Compound; Space group; System; Theory; Remark; Result
Pd₃Pt₄; Immm, No. 71; (010) surface plane, 3.9 Å slab; HSE06; doubtful: it includes the strain energy of another functional's geometry; γ_surf 1.77 J m-2
RbCsTe₃; Cmc2₁, No. 36; -; r2SCAN+SOC; -; calculated direct gap E_g,dir 0.917 eV
Zn₅Pd₆Fe; C2/m, No. 12; -; HISS; -; net magnetization 0.32 μB/atom
Rh₆Mg₂C; Fm3̄m, No. 225; (111) surface plane, 13.6 Å slab; vdW-DF2; doubtful: it includes the strain energy of another functional's geometry; γ_surf 1.40 J m-2
Ge₄MgSb₁₅Te₂₈; P3m1, No. 156; -; r2SCAN+rVV10; -; "length of lattice vector a 8.496 Å; c 24.00 Å"
Ni₂PdIrSi₂; P4mm, No. 99; -; SevenNet-l3i5 (machine-learned potential); -; V/N 12.7 Å3/atom
Al₂Cu₃Ti; P6₃/mmc, No. 194; (101̄0) surface plane, 3.5 Å slab; HSE06; doubtful: it includes the strain energy of another functional's geometry; γ_surf 1.81 J m-2
Al₂Rh₆B; Fm3̄m, No. 225; (111) surface plane, 13.5 Å slab; optB88-vdW; -; density of electronic states g(E) within roughly 0.2 eV on either side of the Fermi level 0.742 states/eV per atom
Mn2Al5; R-3m; neutral Al vacancy (14-fold site), 28-atom cell; HISS; -; density of electronic states g(E) within roughly 0.4 eV on either side of the Fermi level 0.295 states/eV per atom
Si2SSe3; Cm; Sb substituting for Si, 8.33% Sb; r2SCAN+D3(BJ)-ATM; -; "net spin magnetic moment per cell 1 μ_B; largest local magnetic moment (spin contribution) 0.205 μ_B"
C15 NbCo2; Fd-3m; Hf substituting for Co, 1 in 16; HSE06; -; density of electronic states g(E) within roughly 0.4 eV on either side of the Fermi level 0.823 states/eV per atom
AuV₂S₄; Imm2, No. 44; -; r²SCAN; -; "reflectivity R(λ = 589 nm) 45.89 %; n(589 nm) 3.280; n(193 nm) 1.697; extinction coefficient at 193 nm 2.041"
Co₆V₇; R3̄m, No. 166; (101̄1) surface plane, 11.9 Å slab; MACE-MPA-0 (machine-learned potential); -; γ_surf 2.66 J m-2
VNbCSn; P-3m1; Mo substituting for V, 1 in 8; HSE06; -; density of electronic states g(E) within roughly 0.4 eV on either side of the Fermi level 0.418 states/eV per atom
CuTbSb₂; P4/nmm, No. 129; -; MACE-MPA-0 (machine-learned potential); -; E_form -0.63 eV atom⁻¹
Hg₄STe₃; R3m, No. 160; -; r²SCAN; -; "length of lattice vector a 4.547 Å; c 44.45 Å"